{"compound": "BaYZn3CoO7", "space_group": "Cmc21", "method": "HSE", "electronic permittivity": 3.88, "refractive index": 1.97, "birefringence": 0.024, "reflectance below the gap": 0.107, "electronic polarisability [Å³ per formula unit]": 20.9}
{"compound": "Zn4TeSe3", "space_group": "P-43m, #215", "method": "HSE", "electronic permittivity": 6.39, "refractive index": 2.53, "birefringence": 0.000, "reflectance below the gap": 0.188, "electronic polarisability [Å³ per formula unit]": 29.2}
{"compound": "orthorhombic Mn3V2O8", "method": "HSE", "electronic permittivity": 4.64, "refractive index": 2.15, "birefringence": 0.043, "reflectance below the gap": 0.134, "electronic polarisability [Å³ per formula unit]": 20.2}
{"compound": "Cd3TeS2", "space_group": "Fdd2, #43", "method": "HSE", "electronic permittivity": 5.90, "refractive index": 2.43, "birefringence": 0.011, "reflectance below the gap": 0.174, "electronic polarisability [Å³ per formula unit]": 24.7}
{"compound": "Ca11(CN2)2N6", "space_group": "P4_2/mnm, #136", "method": "HSE", "electronic permittivity": 4.65, "refractive index": 2.16, "birefringence": 0.113, "reflectance below the gap": 0.134, "electronic polarisability [Å³ per formula unit]": 49.1}
{"compound": "Rb3(CO3)F", "space_group": "R-3c", "method": "r²SCAN", "electronic permittivity": 2.27, "ionic permittivity": 4.58, "refractive index": 1.51, "birefringence": 0.080, "reflectance below the gap": 0.041, "electronic polarisability [Å³ per formula unit]": 10.7}
{"compound": "gallium aluminum selenide (GaAlSe3)", "space_group": "Cc, #9", "method": "HSE", "electronic permittivity": 6.10, "refractive index": 2.47, "birefringence": 0.048, "reflectance below the gap": 0.179, "electronic polarisability [Å³ per formula unit]": 18.5}
{"compound": "cesium ytterbium chloride (Cs2YbCl4)", "space_group": "I4/mmm, #139", "method": "HSE", "electronic permittivity": 2.59, "refractive index": 1.61, "birefringence": 0.011, "reflectance below the gap": 0.054, "electronic polarisability [Å³ per formula unit]": 20.1}
{"compound": "MgWTe3O12", "space_group": "P2", "method": "r²SCAN", "remark": "has imaginary modes", "electronic permittivity": 4.43, "refractive index": 2.10, "birefringence": 0.350, "reflectance below the gap": 0.126, "electronic polarisability [Å³ per formula unit]": 29.4, "highest polar longitudinal frequency [cm-1]": 893}
{"compound": "barium calcium platinum oxide (BaCa2PtO5)", "space_group": "Immm, #71", "method": "HSE", "electronic permittivity": 4.41, "refractive index": 2.10, "birefringence": 0.075, "reflectance below the gap": 0.126, "electronic polarisability [Å³ per formula unit]": 16.1}
{"compound": "Sr2InSbS5", "space_group": "Cmc2_1, #36", "method": "r2SCAN and r2SCAN+rVV10", "remark": "has imaginary modes", "electronic permittivity": 6.73, "refractive index": 2.59, "birefringence": 0.291, "reflectance below the gap": 0.197, "electronic polarisability [Å³ per formula unit]": 34.6, "highest polar longitudinal frequency [cm-1]": 362}
{"compound": "potassium nitride (KN5)", "space_group": "Pnma, #62", "method": "r²SCAN", "electronic permittivity": 2.23, "ionic permittivity": 1.91, "refractive index": 1.49, "birefringence": 0.131, "reflectance below the gap": 0.039, "electronic polarisability [Å³ per formula unit]": 6.41}